{"formula": "a-Ta2O5 (4.7 OH/nm²)", "case": "bis(ethylcyclopentadienyl)ruthenium adsorbed on a full inhibitor layer of aniline (bound by aniline + OH* → C6H6N* + H2O; 3.9 per nm²), less one molecule per cell,, 10 Pa gas pressure, 1.27 nm² cell", "xc": "transition-state theory on ωB97M-V//r²SCAN+rVV10", "remark": "not checked against measurements; crowded by its periodic images; one patch of a glass that a learned potential made; the slab has a lower form; with estimated vibrations", "log10 of the equilibrium fractional coverage of the molecular (non-dissociated) precursor state at 250 °C, ignoring its reactions": -7.1}
{"formula": "an isolated pair of neutral Zr and Cd atoms", "case": "lowest electronic state found, spin-unrestricted", "xc": "scalar-relativistic r²SCAN", "number of unpaired electrons (n_α − n_β) at r = 0.3 Å": 0.00, "number of unpaired electrons (n_α − n_β) at r = 0.35 Å": 4, "number of unpaired electrons (n_α − n_β) at r = 0.4 Å": 0.00, "number of unpaired electrons (n_α − n_β) at r = 0.45 Å": 2, "number of unpaired electrons (n_α − n_β) at r = 0.5 Å": 6, "number of unpaired electrons (n_α − n_β) at r = 0.6 Å": 4}
{"formula": "the reaction 3/2 [Al(N(CH3)2)3]2(g) + Ni(CH2CHCH2)2(g) + 5/2 H2(g) → NiAl(s) + 2 Al(CH2CHCH2)(N(CH3)2)2(g) + 5 HN(CH3)2(g)", "xc": "r²SCAN+rVV10//rev-vdW-DF2", "remark": "this method missed its lab check, putting depositions too far uphill", "electronic contribution to the reaction energy [eV]": 2.30, "reaction free energy ΔG(T = 200 °C, p_i = 1 bar for each gas) [eV]": 0.11, "reaction free energy ΔG(T = 300 °C, p_i = 1 bar for each gas) [eV]": -0.42, "reaction free energy ΔG(T = 400 °C, p_i = 1 bar for each gas) [eV]": -0.93}
{"formula": "gas-phase ion-pair formation e⁻ + WCl5(NEtMe) → WCl5⁻ + NEtMe⁺ (rearranged) + e⁻", "xc": "PBE0-D3(BJ)//ωB97X-D3(BJ)", "remark": "not checked against measurements", "thermochemical onset at 0 K [eV]": 4.07}
{"formula": "gaseous AlMe(SiH3)⁺", "case": "singlet, cation of: methyl(silyl)aluminium", "xc": "ωB97X-D3(BJ)", "energy of zero-point vibrations [eV]": 1.646}
{"formula": "pseudomorphic Rh on bare cubic TaN(100)", "xc": "r²SCAN+rVV10", "remark": "this method missed its lab check on wetting; depends on the slab's thickness, as the crystal is unstable; includes a change of the substrate itself; a form with a torn or sheared substrate is lower; a soft, vacancy-free slab, unlike the real crystal; the slab's layers can slide, which moves energies by 0.2 eV", "film growth energy per atom for monolayer 2, referenced to the relaxed bulk metal [eV]": 0.70}
{"formula": "isolated neutral Hf–Au diatomic system", "case": "putative electronic ground state", "xc": "scalar-relativistic r²SCAN", "highest occupied orbital eigenvalue ε_H at 1.6 Å [eV]": -3.60, "highest occupied orbital eigenvalue ε_H at 1.8 Å [eV]": -3.69, "highest occupied orbital eigenvalue ε_H at 2 Å [eV]": -3.84, "highest occupied orbital eigenvalue ε_H at 2.2 Å [eV]": -4.06}
{"formula": "HfAl", "sg": "Cmcm", "case": "single Hf self-diffusion hop by the vacancy mechanism, migration path of 3.25 Å, initial-to-final site vector (1, 0, 0) in crystal coordinates", "xc": "LAK + a wind-force scattering model", "remark": "the same calculation in r2SCAN missed its lab check; its sign is often wrong in transition metals", "electron-wind coefficient K = Z*_wind ρ for current along the jump (negative for a push along the electron flow) [micro-ohm cm]": 48}
{"formula": "β-Si3N4(0001) with 6.0 NH2 and 6.0 NH per nm²", "case": "band of the rock of NH2 bonded to Si (the 2nd highest in wavenumber of 3 such; one mode per cell) at the reacting site after the step N-H* + Hf(NMe2)4 → N-Hf(NMe2)3* + HNMe2, 1.5 nm² cell", "xc": "rev-vdW-DF2", "remark": "such values missed their lab check in r2SCAN+rVV10; the product may have lower forms; less sure, as it couples to atoms that were held", "harmonic frequency [1/cm]": 838}
{"formula": "amorphous mixed oxide of indium, gallium and zinc in the atomic proportions 5:1:3", "case": "O atom (bonded to 2 In and 2 Zn; 3.55 Å from the defect) at interstitial H (charge -1; as H on metal; nearest metals Zn at 1.7 Å, Zn at 1.8 Å, Zn at 1.9 Å, In at 3.3 Å and In at 3.3 Å)", "xc": "LAK on r²SCAN geometries", "remark": "such values missed their lab check; a learned potential made the glass; usually not the lowest form at this charge", "¹⁷O NMR quadrupolar coupling parameter C_Q [MHz]": 2.09}
{"formula": "Y-for-Al and O-for-N co-substitution pair at the (10-10) 180° domain wall of wurtzite-structure AlN", "case": "IDB*, zigzag orientation, q = +1, defect components at r_1 = (0.333, 0.667, 0) and r_2 = (0.333, 0.667, -0.5) (non-polar parent cell), wall cross-section 93 Å² per defect", "xc": "r²SCAN+rVV10", "remark": "not checked against measurements; uncorrected for its images' field, which can attract the wall", "defect binding energy at the domain wall, where positive values favour binding [eV]": -0.009, "absolute value of the defect energy difference between the two domains [eV]": 0.393}
{"formula": "α-quartz silica", "sg": "P3221", "case": "point defect N_i", "xc": "HSE", "remark": "a lower state may be missing; the carriers may be the host's own; a charge may not be stable; the host's gap may be too narrow; this method missed its lab check", "ε(3+/2+) − E_v [eV]": 0.42, "E_c − ε(3+/2+) [eV]": 7.40}
{"formula": "gas-phase reaction of W(CO)5 with NH3 giving the oxidative-addition product WH(NH2)(CO)5", "xc": "transition-state theory with Eckart tunneling on ωB97M-V//ωB97X-D3(BJ)", "remark": "this method missed its lab check on rates; may be far slower at low pressure; the pair may be trapped as a complex", "log10 of the fraction of collisions leading to reaction at 100 °C (high-pressure limit)": -14.6, "log10 of the fraction of collisions leading to reaction at 200 °C (high-pressure limit)": -12.4, "log10 of the fraction of collisions leading to reaction at 300 °C (high-pressure limit)": -10.9, "log10 of the fraction of collisions leading to reaction at 400 °C (high-pressure limit)": -9.7}
{"formula": "CNC(CH2)NC* → CH2CNC* + CN* on Ru(0001) precovered with 9.8 O atoms/nm²", "case": "1.02 nm² surface supercell", "xc": "r²SCAN+rVV10//rev-vdW-DF2", "remark": "not checked against measurements", "surface reaction energy ΔE, each adsorbate in its own cell [eV]": 0.78}
{"formula": "gas-phase ligand exchange SiH3N(CH3)2 + SiH3N(CH3)2 → SiH2(N(CH3)2)2 + SiH4", "xc": "transition-state theory with Eckart tunneling on PBE0-D3(BJ)//ωB97X-D3(BJ)", "remark": "not checked against measurements", "log10 k_HPL at 100 °C (k in cm³/molecule/s)": -25.2, "log10 k_HPL at 200 °C (k in cm³/molecule/s)": -23.3, "log10 k_HPL at 300 °C (k in cm³/molecule/s)": -22.1, "log10 k_HPL at 400 °C (k in cm³/molecule/s)": -21.2}
{"formula": "RhSi growth on the Si-terminated (011) surface of MnP-type RhSi (lattice parameters b < a < c) by thermal ALD with [RhCl(CO)2]2 first and SiH2I2 second", "case": "doses: 10 Pa for 2 s then 100 Pa for 10 s, with 5 s purges", "xc": "a mean-field microkinetic model on optB88-vdW//rev-vdW-DF2 (worse than guessing on published processes)", "remark": "this model missed its lab check; growth from the precursor alone may be false; the model has no sink for the precursor's carbon, so any that stays limits growth; no sign that the precursor is stable; saturation is unsure, as dense layers rebuild the surface; a dose's limit may be the assumed depth at some temperatures", "upper temperature limit of the ALD window (scanned from 50 to 400 °C) [°C]": 375}
{"formula": "CCHCHCCHC(ads) → CCHCHC(ads) + CHC(ads) on Ni(111)", "xc": "RPBE//rev-vdW-DF2", "remark": "the barrier may be too low, as DFT didn't follow the whole path", "E_TS − E_IS, with the adsorbed reactant as initial state [eV]": 1.22}
{"formula": "Mo(110) with a (2×1) overlayer of 0.5 ML O in threefold hollow sites", "case": "reaction aniline → NHPh* + H* (by N-H scission, on the surface's metal atoms), 10 Pa gas pressure, 1.12 nm² cell", "xc": "transition-state theory on r²SCAN+rVV10", "remark": "this method missed its lab check on sticking probabilities; assumes that the H is carried off", "lg(r_net / s⁻¹) per site, competing pathways excluded, T = 150 °C": 1.2, "lg(r_net / s⁻¹) per site, competing pathways excluded, T = 250 °C": 1.9, "lg(r_net / s⁻¹) per site, competing pathways excluded, T = 350 °C": 1.5, "lg(r_net / s⁻¹) per site, competing pathways excluded, T = 450 °C": 1.2}
{"formula": "bare TiN(100) surface", "case": "reaction [C5H7O2]* + Hf(NMe2)4 → NMe2* + [C5H7O2]Hf(NMe2)3* (Hf(NMe2)4 = tetrakis(dimethylamido)hafnium) at a full inhibitor layer of acetylacetone (enol) (bound by Hacac → C5H7O2* + ½ H2; 3.4 per nm²), less one molecule per cell,, 10 Pa gas pressure, 1.78 nm² cell", "xc": "transition-state theory on optB88-vdW//r²SCAN+rVV10", "remark": "not checked against measurements; with estimated vibrations", "Arrhenius activation energy of the reaction from the adsorbed state at 250 °C [eV]": 1.63, "base-10 logarithm of the unimolecular rate constant from the adsorbed state in s⁻¹ at 250 °C": -7.9, "log10 of the gross forward rate per site in s⁻¹ at 250 °C, not corrected for the reverse reaction": -15.2}
{"formula": "wurtzite aluminum nitride", "sg": "P63mc", "case": "C_N-O_N, lowest formation energy configuration for each q", "xc": "HSE", "remark": "its two charges lie on unlike sites or axes; not checked against measurements", "thermodynamic transition level ε(+1/0) relative to the valence band maximum at a hydrostatic volumetric strain of -1.5% [eV]": 1.148, "thermodynamic transition level ε(+1/0) relative to the valence band maximum at a hydrostatic volumetric strain of +1.5% [eV]": 1.143, "(+1/0) charge transition level above the VBM at +2% biaxial strain in the (001) plane [eV]": 1.042, "(+1/0) charge transition level above the VBM at -1% strain under uniaxial stress along [100], most favorable defect orientation [eV]": 1.168, "(+1/0) charge transition level above the VBM at +1% strain under uniaxial stress along [100], most favorable defect orientation [eV]": 1.128}
{"formula": "amorphous HfSiO4", "case": "reaction Hf-O + H2 → Hf-H + H-O of one molecule with one Hf-O bond, at one 2.1 Å bond picked for a low transition state, with the attacked Hf bonded to 5 O, and the leaving O to 3 Hf at angles of 97° and 108° to the bond", "xc": "r²SCAN on r²SCAN+rVV10 geometries", "remark": "not checked against measurements; a learned potential made the glass; the search is unsure in glasses with a metal", "relative energy ΔE of the reactant complex (free gas + empty glass = 0) [eV]": 0.05}
{"formula": "amorphous mixed oxide of indium, gallium and zinc in the atomic proportions 3:1:1", "case": "In atom (neighbours O at 2.06, 2.08, 2.14, 2.18 and 2.28 Å; nearest metal In at 3.22 Å; 2.65 Å from the defect) at interstitial H (charge +1; as a hydroxyl; nearest metals Ga at 2.5 Å, Zn at 2.6 Å, In at 2.7 Å, In at 2.9 Å and In at 3.1 Å)", "xc": "LAK on r²SCAN geometries", "remark": "such values missed their lab check, which had only other elements; a learned potential made the glass", "nuclear quadrupole interaction constant C_Q(¹¹⁵In) [MHz]": -279, "EFG asymmetry parameter η": 0.41}
{"formula": "RuF3 adsorbed on the Al-terminated RuAl(100) surface", "xc": "RPBE//rev-vdW-DF2", "remark": "the same calculation in rev-vdW-DF2 missed its lab check on binding energies; some starts fell apart, so it may be short-lived", "free energy of adsorption with harmonic vibrational contributions at 200 °C and 10 Pa [eV]": -4.08, "free energy of adsorption with harmonic vibrational contributions at 300 °C and 10 Pa [eV]": -3.77, "free energy of adsorption with harmonic vibrational contributions at 400 °C and 10 Pa [eV]": -3.47}
{"formula": "substitutional F on the O site in amorphous Ga-Zn-O (Ga:Zn = 2:1)", "case": "for E_F at the conduction band minimum and ½F2 and ½O2 reservoirs, at the oxygen site formerly bound to gallium at 1.84, 1.86 and 1.89 Å", "xc": "HISS", "remark": "a learned potential made the glass; not checked against measurements; one site in one model; includes a lasting rearrangement of the glass", "ΔE_f (charge -1) [eV]": 1.59}
{"formula": "the fcc Ir(111) / 15.6 O atoms per nm² / fcc Ir(111) junction", "case": "listed from the bottom up, close-packed rows parallel, the two leads twinned", "xc": "r²SCAN", "remark": "this method missed its lab check; an idealized interface; the parted faces rebuild; a lower structure may exist", "work of separation W_sep at the weakest plane [J/m^2]": 2.17}
{"formula": "amorphous form of In2O3", "case": "O atom (bonded to 4 In; to 3 In without the defect; 3.27 Å from the defect) at interstitial H (charge -1; as a hydroxyl; nearest metals In at 2.4 Å, In at 2.5 Å, In at 2.6 Å, In at 2.8 Å and In at 3.1 Å)", "xc": "LAK on r²SCAN geometries", "remark": "such values missed their lab check; a learned potential made the glass; the structure isn't a minimum in HSE06; metals trap two of the electrons, and in HSE06 such forms are almost never as stable as charge +1; includes a lasting rearrangement of the glass", "¹⁷O NMR quadrupolar coupling parameter C_Q [MHz]": 2.45}
{"formula": "amorphous mixed oxide of indium, gallium and zinc in the atomic proportions 2:2:1", "case": "O atom (bonded to 3 Ga at 1.85 to 2.05 Å), undefected host, quenched structure no. 3", "xc": "r²SCAN with semicore states", "remark": "such values missed their lab check; a learned potential made the glass", "¹⁷O NMR quadrupolar coupling parameter C_Q [MHz]": 5.46}
{"formula": "unsupported (001) thin film of I41/amd anatase TiO2 with a thickness of 6 metal-atom layers", "case": "biaxially strained by +2%, no adsorbates", "xc": "r²SCAN+rVV10", "remark": "not checked against measurements", "average bond length in cation layer 1 from the surface (averaged over both surfaces) [Å]": 1.871, "average bond length in cation layer 2 from the surface (averaged over both surfaces) [Å]": 1.956, "average bond length in cation layer 3 from the surface (averaged over both surfaces) [Å]": 1.959}
{"formula": "clean silicon (001) surface with a 2×1 reconstruction", "case": "reaction Si2H6(g) → Si2H5* + H* (dissociative adsorption) at neighbouring atoms of two dimers in one row (bare Ge and bare Ge), surface cell area 2.36 nm²", "xc": "RPBE//r²SCAN+rVV10", "remark": "r2SCAN+rVV10 missed its lab check on barriers; a state with two lone dangling bonds may have a lower, spin-polarized form", "activation energy with respect to the adsorbed reactant [eV]": 0.59, "transition-state energy relative to the separated reactants [eV]": 0.75, "reverse activation energy [eV]": 1.33, "E_a,overall (largest energy increase from any state to a later one) [eV]": 0.75}
{"formula": "Pt(111) at a terrace loading of 5.6 Cl/nm²", "case": "etch step *PtCl3 + *Cl → PtCl4(g) (the Pt is an adatom, and takes Cl from the terrace), surface unit cell of 1.07 nm²", "xc": "rev-vdW-DF2//r²SCAN+rVV10", "remark": "not checked against measurements; a higher saddle may lie on the way; its electronic state is in doubt", "activation energy E_a [eV]": 0.51, "E_a,rev (from the adsorbed products) [eV]": 0.36}
{"formula": "amorphous form of InGaZnO4", "case": "O atom (neighbours Ga at 1.84 Å (which has 4 O), Zn at 1.93 Å (4 O), Zn at 2.05 Å (4 O); 2.95 Å from the defect) at an O vacancy (charge 0; the missing O was bonded to 1 Ga and 3 Zn; nearest metals Zn at 1.7 Å, Zn at 1.8 Å, Ga at 1.8 Å, Zn at 2.6 Å and In at 3.4 Å), broadened by 1 eV, energy scale aligned to the experimental peak of ZnO", "xc": "r²SCAN with half a core hole", "remark": "not checked against measurements; a learned potential made the glass", "absolute height of the 1st of 3 peaks in the oxygen K-edge absorption spectrum [Mb]": 1.12, "cross section at the 2nd of 3 maxima in the O K-edge NEXAFS [Mb]": 1.05, "absolute height of the 3rd of 3 oxygen K-edge absorption peaks [Mb]": 0.47}
{"formula": "gaseous bis(1-dimethylamino-2-methyl-2-propoxo)tin (Sn(dmamp)2)", "case": "C atom (bonded to O and 3 C; one of 2 alike), isolated molecule", "xc": "r²SCAN ΔSCF on r²SCAN+rVV10 geometries", "C 1s XPS binding energy on the vacuum scale with single-line experimental calibration [eV]": 291.16, "C 1s chemical shift referenced to the carbon atom bonded to 4 H in the free CH4 molecule [eV]": 0.32, "C 1s binding-energy shift excluding final-state relaxation, relative to C coordinated to 4 H in gaseous CH4 [eV]": 1.72, "C 1s final-state shift (screening part only) vs. C bonded to 4 H in CH4(g) [eV]": -1.40}